Formula, Space group, System, Method, Result
LuAlTa2O8, P2, -, OFR2, direction-averaged hole mass mh (harmonic mean) 1.636 mₑ
Ti3Fe2Pd, -, "slab cut parallel to the (110) plane, about 8 Å thick (on the ordered crystal's own axes), with Mn for the outermost Fe", r2SCAN, D(E) averaged from about 0.2 eV below to about 0.2 eV above EF 0.853 states/eV per atom